Within PW6B95-D3(BJ) on a saddle from the learned potential OrbMol-v2, the gas-phase oxidative addition Ru(cod)(CO)2 + HCl → RuH(cod)Cl(CO)2 (cod: 1,5-cyclooctadiene) (remark: not checked against measurements; DFT didn't confirm this saddle) is found to have a TS electronic energy relative to the isolated reactants (singlet surface, step 2 of 2) of -20.1 kJ/mol. The etch step *Ga + *OH + HF(g) + NH3(g) → *Ga-F + H2O(g) + NH3(g) (HF turning OH into H2O, with NH3 as the proton's relay) on (110) surface of GaAs capped with one OH on each top-layer Ga and one H on each top-layer As (1.35 nm² cell) was studied in transition-state theory on HSE06-D3(BJ)//r2SCAN+rVV10 (remark: not checked against measurements; a lower path may exist; the products lie above the transition state; the surface is metastable, as it has a lower form), where its log10 of the rate constant (s⁻¹) from the adsorbed state at 25 °C equals 7.3, its log10 of the rate constant (s⁻¹) from the adsorbed state at 250 °C equals 9.2 and its log10 of the rate constant (s⁻¹) from the adsorbed state at 600 °C equals 10.3. The reaction Ge-S + H2S → Ge-SH + H-S of one molecule with one Ge-S bond in amorphous GeS2 (at one 2.22 Å bond picked as typical, with the attacked Ge bonded to 4 S, and the leaving S to 2 Ge at an angle of 106° to the bond) was studied in r2SCAN on r2SCAN+rVV10 geometries (remark: not checked against measurements; a learned potential made the glass), where its insertion energy of the intact molecule from the gas phase to a site beside the bond in the empty glass equals -0.10 eV. Within RPBE, migration of Ti along a Σ3 [1-10](111) symmetric tilt grain boundary in fcc-Rh (remark: the same calculation in r2SCAN missed its lab check) is found to have an activation energy for diffusion along [1-10] (including any defect formation energy) of 3.07 eV, an activation energy for diffusion along [11-2] (including any defect formation energy) of 3.07 eV, an activation energy in the easiest direction minus the bulk value of -0.39 eV and an activation energy of the triple product sδD_gb minus that of bulk diffusion (easiest direction) of -0.48 eV.